N-type conduction in Sr3La4O9 (strontium lanthanum oxide) (Cc, No. 9) was studied in r²SCAN with spin–orbit coupling, where its Seebeck coefficient at 900 K and a carrier concentration of 1e+18 cm⁻³ equals -738 μV K⁻¹, its Seebeck coefficient at 900 K and a carrier concentration of 1e+19 cm⁻³ equals -540 μV K⁻¹, its Seebeck coefficient at 900 K and a carrier concentration of 1e+20 cm⁻³ equals -342 μV K⁻¹ and its Seebeck coefficient at 900 K and a carrier concentration of 1e+21 cm⁻³ equals -152 μV K⁻¹. Within r²SCAN with spin–orbit coupling, p-type conduction in Bi2S6O21 (P-1, No. 2) (remark: The holes are so heavy that they may hop rather than move in bands, which the calculation assumes) is found to have a Seebeck coefficient at 900 K and a carrier concentration of 1e+18 cm⁻³ of 844 μV K⁻¹, a Seebeck coefficient at 900 K and a carrier concentration of 1e+19 cm⁻³ of 646 μV K⁻¹, a Seebeck coefficient at 900 K and a carrier concentration of 1e+20 cm⁻³ of 447 μV K⁻¹ and a Seebeck coefficient at 900 K and a carrier concentration of 1e+21 cm⁻³ of 251 μV K⁻¹. Holes in CsPt2Se3 (R-3m) was studied in r²SCAN with spin–orbit coupling (remark: The undoped crystal's own electrons and holes change the coefficient by 10 μV/K or more up to 10¹⁹ per cm³ at 900 K, and the second set's often at heavier doping and lower temperature too. Those values, of which some even have their sign reversed, hang on the gap, and on giving electrons and holes the same relaxation time. r2SCAN usually makes a gap too narrow. HSE06 gives these bands a gap of 1.59 eV), where its Seebeck coefficient at 900 K and a carrier concentration of 1e+18 cm⁻³ equals -94 μV K⁻¹, its Seebeck coefficient at 900 K and a carrier concentration of 1e+19 cm⁻³ equals 551 μV K⁻¹, its Seebeck coefficient at 900 K and a carrier concentration of 1e+20 cm⁻³ equals 383 μV K⁻¹ and its Seebeck coefficient at 900 K and a carrier concentration of 1e+21 cm⁻³ equals 192 μV K⁻¹. Within r²SCAN with spin–orbit coupling, n-type conduction in palladium(II) selenide (PdSe) (P4_2/m, No. 84) (remark: The undoped crystal's own electrons and holes change the coefficient by 10 μV/K or more up to 10²⁰ per cm³ at 300 K, up to 10²⁰ at 600 K and up to 10²⁰ at 900 K, and the second set's often at heavier doping and lower temperature too. Those values, of which some even have their sign reversed, hang on the overlap, and on giving electrons and holes the same relaxation time. r2SCAN can close a real gap. HSE06 gives these bands a gap of 0.29 eV) is found to have a Seebeck coefficient at 900 K and a carrier concentration of 1e+18 cm⁻³ of -38 μV K⁻¹, a Seebeck coefficient at 900 K and a carrier concentration of 1e+19 cm⁻³ of -40 μV K⁻¹, a Seebeck coefficient at 900 K and a carrier concentration of 1e+20 cm⁻³ of -59 μV K⁻¹ and a Seebeck coefficient at 900 K and a carrier concentration of 1e+21 cm⁻³ of -87 μV K⁻¹. Electrons in AgScF4 (P21/c) was studied in r²SCAN with spin–orbit coupling, where its Seebeck coefficient at 900 K and a carrier concentration of 1e+18 cm⁻³ equals -580 μV K⁻¹, its Seebeck coefficient at 900 K and a carrier concentration of 1e+19 cm⁻³ equals -383 μV K⁻¹, its Seebeck coefficient at 900 K and a carrier concentration of 1e+20 cm⁻³ equals -195 μV K⁻¹ and its Seebeck coefficient at 900 K and a carrier concentration of 1e+21 cm⁻³ equals -61 μV K⁻¹. Within r²SCAN with spin–orbit coupling, p-type conduction in La2Pt2O7 (lanthanum platinum oxide) (Fd-3m, No. 227) (remark: The undoped crystal's own electrons and holes change the coefficient by 10 μV/K or more up to 10¹⁹ per cm³ at 900 K, and the second set's often at heavier doping and lower temperature too. Those values, of which some even have their sign reversed, hang on the gap, and on giving electrons and holes the same relaxation time. r2SCAN usually makes a gap too narrow. HSE06 gives these bands a gap of 2.43 eV; The holes are so heavy that they may hop rather than move in bands, which the calculation assumes) is found to have a Seebeck coefficient at 900 K and a carrier concentration of 1e+18 cm⁻³ of -339 μV K⁻¹, a Seebeck coefficient at 900 K and a carrier concentration of 1e+19 cm⁻³ of 610 μV K⁻¹, a Seebeck coefficient at 900 K and a carrier concentration of 1e+20 cm⁻³ of 481 μV K⁻¹ and a Seebeck coefficient at 900 K and a carrier concentration of 1e+21 cm⁻³ of 282 μV K⁻¹. N-type conduction in ordered inverse spinel zinc orthotitanate was studied in r²SCAN with spin–orbit coupling, where its Seebeck coefficient at 900 K and a carrier concentration of 1e+18 cm⁻³ equals -723 μV K⁻¹, its Seebeck coefficient at 900 K and a carrier concentration of 1e+19 cm⁻³ equals -524 μV K⁻¹, its Seebeck coefficient at 900 K and a carrier concentration of 1e+20 cm⁻³ equals -328 μV K⁻¹ and its Seebeck coefficient at 900 K and a carrier concentration of 1e+21 cm⁻³ equals -144 μV K⁻¹. Holes in CdPo (F-43m) was studied in HSE06 with spin–orbit coupling, where its Seebeck coefficient at 900 K and a carrier concentration of 1e+18 cm⁻³ equals -44 μV K⁻¹, its Seebeck coefficient at 900 K and a carrier concentration of 1e+19 cm⁻³ equals 6 μV K⁻¹ and its Seebeck coefficient at 900 K and a carrier concentration of 1e+20 cm⁻³ equals 161 μV K⁻¹. Holes in Ag2Se (Pnma) was studied in r²SCAN with spin–orbit coupling (remark: The undoped crystal's own electrons and holes change the coefficient by 10 μV/K or more up to 10¹⁹ per cm³ at 300 K, up to 10²⁰ at 600 K and up to 10²⁰ at 900 K, and the second set's often at heavier doping and lower temperature too. Those values hang on the gap, and on giving electrons and holes the same relaxation time. r2SCAN usually makes a gap too narrow. HSE06 gives these bands a gap of 0.28 eV), where its Seebeck coefficient at 900 K and a carrier concentration of 1e+18 cm⁻³ equals 16 μV K⁻¹, its Seebeck coefficient at 900 K and a carrier concentration of 1e+19 cm⁻³ equals 26 μV K⁻¹, its Seebeck coefficient at 900 K and a carrier concentration of 1e+20 cm⁻³ equals 112 μV K⁻¹ and its Seebeck coefficient at 900 K and a carrier concentration of 1e+21 cm⁻³ equals 145 μV K⁻¹. P-type conduction in Zn5Al2S8 (zinc aluminum sulfide) (I-4m2, No. 119) was studied in r²SCAN with spin–orbit coupling, where its Seebeck coefficient at 900 K and a carrier concentration of 1e+18 cm⁻³ equals 798 μV K⁻¹, its Seebeck coefficient at 900 K and a carrier concentration of 1e+19 cm⁻³ equals 600 μV K⁻¹, its Seebeck coefficient at 900 K and a carrier concentration of 1e+20 cm⁻³ equals 402 μV K⁻¹ and its Seebeck coefficient at 900 K and a carrier concentration of 1e+21 cm⁻³ equals 206 μV K⁻¹. Electrons in Cu4SiP8 (I41/a) was studied in HSE06 with spin–orbit coupling, where its Seebeck coefficient at 900 K and a carrier concentration of 1e+18 cm⁻³ equals -722 μV K⁻¹, its Seebeck coefficient at 900 K and a carrier concentration of 1e+19 cm⁻³ equals -524 μV K⁻¹, its Seebeck coefficient at 900 K and a carrier concentration of 1e+20 cm⁻³ equals -328 μV K⁻¹ and its Seebeck coefficient at 900 K and a carrier concentration of 1e+21 cm⁻³ equals -143 μV K⁻¹. Within r²SCAN with spin–orbit coupling, n-type conduction in calcium pyroborate (Ca2B2O5) (P2_1/c, No. 14) is found to have a Seebeck coefficient at 900 K and a carrier concentration of 1e+18 cm⁻³ of -558 μV K⁻¹, a Seebeck coefficient at 900 K and a carrier concentration of 1e+19 cm⁻³ of -361 μV K⁻¹ and a Seebeck coefficient at 900 K and a carrier concentration of 1e+21 cm⁻³ of -56 μV K⁻¹.